DFT results

* rhombohedral Cd2Be3STe4 in R3m, rhombohedral: r2SCAN heat of formation -0.50 eV per atom
* rhombohedral Sn2SSeTe2 in R3m, rhombohedral: rVV10 heat of formation -0.09 eV per atom
* Ag2Te2S in C2/m: optB86b-vdW (remark: doubtful: it includes the strain energy of another functional's geometry) heat of formation 0.02 eV per atom
* tetragonal Sr2Pt2GaGe in P4mm, tetragonal: r2SCAN-L heat of formation -0.72 eV per atom
* tetragonal MgNi in P4/mmm, tetragonal: r2SCAN heat of formation -0.09 eV per atom
* orthorhombic VGa in Cmcm, orthorhombic: BEEF-vdW heat of formation -0.10 eV per atom
* VMoIrRh in Pmmm: PBEsol heat of formation -0.34 eV per atom
* monoclinic Na2CuGaF6 in C2/m, monoclinic: r2SCAN+D4 heat of formation -2.59 eV per atom